{"compound": "InGaZnO4 (amorphous)", "system": "In atom (bonded to 6 O; 3.88 Å from the defect) at an O vacancy holding one H (charge +1; as H on metal; the missing O was bonded to 1 In, 1 Ga and 1 Zn; nearest metals Zn at 2.0 Å, Ga at 2.0 Å, In at 2.5 Å, Ga at 2.7 Å and Ga at 3.1 Å)", "method": "r2SCAN", "remark": "not checked against measurements; a learned potential made the glass; without the cell's charged background, about 0.2 eV higher per unit of positive charge; with the core hole its sign may differ", "In 1s binding energy shift in the initial-state approximation, relative to the In mean in the pristine film [eV]": -0.05, "ΔEB(In 1s, initial state) with respect to the same site in the defect-free cell [eV]": 0.04}